Computed values

- CrNbSe₄, nanosheet: revPBE (remark: doubtful) work function 5.42 eV
- zirconium pentatelluride, nanosheet, under an in-plane biaxial strain of +2.4%: TPSS (remark: doubtful) work function 4.57 eV
- silicon ditelluride, nanosheet: revPBE (remark: doubtful) work function 4.48 eV
- tantalum diselenide, nanosheet, lattice fixed to that of TaS₂: PBE work function 5.24 eV
- Zr₂TeS₂Se, nanosheet, lattice fixed to that of Sn₂TeS₂Se: PBEsol work function 5.13 eV
- cadmium(II) oxide, nanosheet: PBE work function 4.29 eV
- WSSe, sheet: MS2 (remark: doubtful) work function 4.92 eV
- Cu₂Sb₂Se₅, nanosheet, under an in-plane biaxial strain of +2%: LDA work function 5.35 eV
- TiSSe, sheet, -1.2% uniaxial strain in its plane, at right angles to a shortest lattice vector: PBEsol work function 5.52 eV
- TiSnSe₄, nanosheet, under an in-plane biaxial strain of +1%: PBE work function 5.85 eV
- Nb₂Se₂STe, nanosheet, uniaxial ΔL/L0 = +2% along the in-plane direction orthogonal to a shortest lattice vector: PBE (remark: doubtful) work function 5.21 eV
- MoReS4, sheet: PBE work function 4.52 eV